Task: estimate the DFT-r2SCAN result for Ba20Ga5Rh7O44 [Pm].
Answer: ⟨V_Bader⟩(Ba) 23.7 Å3, ⟨V_Bader⟩(Ga) 8.2 Å3, ⟨V_Bader⟩(Rh) 10.2 Å3 and ⟨V_Bader⟩(O) 14.4 Å3

Q: What does r2SCAN+rVV10 give for Tl5ICl8 [I-4, #82]?
A: The ⟨V_Bader⟩(Tl) is 31.1 Å3, the ⟨V_Bader⟩(I) is 27.0 Å3 and the ⟨V_Bader⟩(Cl) is 29.3 Å3.

Task: estimate the DFT-r2SCAN result for Mg2Rh3Ir3B4 [Pm, #6].
Answer: ⟨V_Bader⟩(Mg) 6.0 Å3, ⟨V_Bader⟩(Rh) 17.4 Å3, ⟨V_Bader⟩(Ir) 19.6 Å3 and ⟨V_Bader⟩(B) 6.9 Å3

Task: estimate the r2SCAN+rVV10 result for La6BiSe3S2 [C2/m, #12].
Answer: ⟨V_Bader⟩(La) 23.7 Å3, ⟨V_Bader⟩(Bi) 41.0 Å3, ⟨V_Bader⟩(Se) 33.4 Å3 and ⟨V_Bader⟩(S) 29.6 Å3

Task: estimate the r2SCAN+rVV10 result for FrNaCl2 [P4/nmm].
Answer: ⟨V_Bader⟩(Fr) 44.6 Å3, ⟨V_Bader⟩(Na) 9.0 Å3 and ⟨V_Bader⟩(Cl) 37.4 Å3

Task: estimate the r2SCAN+rVV10 result for Ag2InGeSe4 [Pmn21, #31].
Answer: ⟨V_Bader⟩(Ag) 23.6 Å3, ⟨V_Bader⟩(In) 22.4 Å3, ⟨V_Bader⟩(Ge) 18.5 Å3 and ⟨V_Bader⟩(Se) 31.1 Å3

Task: estimate the DFT-r2SCAN result for TaPtGe [Pnma, #62].
Answer: ⟨V_Bader⟩(Ta) 14.7 Å3, ⟨V_Bader⟩(Pt) 19.3 Å3 and ⟨V_Bader⟩(Ge) 13.8 Å3

Task: estimate the DFT-r2SCAN result for Cu3Si [Fm-3m].
Answer: ⟨V_Bader⟩(Cu) 11.1 Å3 and ⟨V_Bader⟩(Si) 13.5 Å3

Task: estimate the DFT-r2SCAN result for Ca2PtGa3 [Cm, #8].
Answer: ⟨V_Bader⟩(Ca) 13.8 Å3, ⟨V_Bader⟩(Pt) 29.5 Å3 and ⟨V_Bader⟩(Ga) 22.1 Å3

Task: estimate the r2SCAN+U result for Li4Fe3V3W2O16 [P1].
Answer: ⟨V_Bader⟩(Li) 3.1 Å3, ⟨V_Bader⟩(Fe) 8.9 Å3, ⟨V_Bader⟩(V) 7.9 Å3, ⟨V_Bader⟩(W) 8.8 Å3 and ⟨V_Bader⟩(O) 13.4 Å3

Task: estimate the DFT-r2SCAN result for SrPd5Sn3 [Cmcm, #63].
Answer: ⟨V_Bader⟩(Sr) 21.5 Å3, ⟨V_Bader⟩(Pd) 20.9 Å3 and ⟨V_Bader⟩(Sn) 21.6 Å3

Task: estimate the DFT-r2SCAN result for Au5GaBi [P4/mmm, #123].
Answer: ⟨V_Bader⟩(Au) 20.6 Å3, ⟨V_Bader⟩(Ga) 12.9 Å3 and ⟨V_Bader⟩(Bi) 25.9 Å3

Q: What does DFT-r2SCAN give for La2NiGe2 [C2/m, #12]?
A: The ⟨V_Bader⟩(La) is 24.1 Å3, the ⟨V_Bader⟩(Ni) is 17.0 Å3 and the ⟨V_Bader⟩(Ge) is 24.8 Å3.

Q: What does r2SCAN+rVV10 give for Ge2S3 [Pnma, #62]?
A: The ⟨V_Bader⟩(Ge) is 15.3 Å3 and the ⟨V_Bader⟩(S) is 24.3 Å3.

Q: What does DFT-r2SCAN give for La8Co2S [C2/m, #12]?
A: The ⟨V_Bader⟩(La) is 32.4 Å3, the ⟨V_Bader⟩(Co) is 27.0 Å3 and the ⟨V_Bader⟩(S) is 26.5 Å3.

Q: What does DFT-r2SCAN give for Ba2SrCa3 [Cmmm, #65]?
A: The ⟨V_Bader⟩(Ba) is 45.7 Å3, the ⟨V_Bader⟩(Sr) is 37.6 Å3 and the ⟨V_Bader⟩(Ca) is 62.5 Å3.

Q: What does DFT-r2SCAN give for CrPt12Sn3 [P4/mmm, #123]?
A: The ⟨V_Bader⟩(Cr) is 9.7 Å3, the ⟨V_Bader⟩(Pt) is 17.1 Å3 and the ⟨V_Bader⟩(Sn) is 13.4 Å3.

Q: What does DFT-r2SCAN give for K2CaHgF6 [P21/c, #14]?
A: The ⟨V_Bader⟩(K) is 19.5 Å3, the ⟨V_Bader⟩(Ca) is 11.5 Å3, the ⟨V_Bader⟩(Hg) is 18.2 Å3 and the ⟨V_Bader⟩(F) is 16.7 Å3.

Task: estimate the DFT-r2SCAN result for NaHI2O6 [C2/c].
Answer: ⟨V_Bader⟩(Na) 9.5 Å3, ⟨V_Bader⟩(H) 1.2 Å3, ⟨V_Bader⟩(I) 18.1 Å3 and ⟨V_Bader⟩(O) 18.2 Å3

Task: estimate the DFT-r2SCAN result for Ta3Fe8Al [P3m1, #156].
Answer: ⟨V_Bader⟩(Ta) 15.2 Å3, ⟨V_Bader⟩(Fe) 12.8 Å3 and ⟨V_Bader⟩(Al) 10.1 Å3

Task: estimate the r2SCAN+U result for SrLa3Co2Ti2O12 [C222, #21].
Answer: ⟨V_Bader⟩(Sr) 15.6 Å3, ⟨V_Bader⟩(La) 17.6 Å3, ⟨V_Bader⟩(Co) 7.8 Å3, ⟨V_Bader⟩(Ti) 6.5 Å3 and ⟨V_Bader⟩(O) 12.0 Å3

Task: estimate the DFT-r2SCAN result for Sr8Mn3N8 [C2/m, #12].
Answer: ⟨V_Bader⟩(Sr) 19.1 Å3, ⟨V_Bader⟩(Mn) 20.4 Å3 and ⟨V_Bader⟩(N) 18.8 Å3

Task: estimate the DFT-r2SCAN result for Mg4GaSn4 [I4/mmm, #139].
Answer: ⟨V_Bader⟩(Mg) 8.0 Å3, ⟨V_Bader⟩(Ga) 28.6 Å3 and ⟨V_Bader⟩(Sn) 36.8 Å3

Task: estimate the r2SCAN+rVV10 result for Am(H2SO4)2(HSO4)2 [P-1, #2].
Answer: ⟨V_Bader⟩(Am) 22.3 Å3, ⟨V_Bader⟩(H) 1.4 Å3, ⟨V_Bader⟩(S) 3.6 Å3 and ⟨V_Bader⟩(O) 16.8 Å3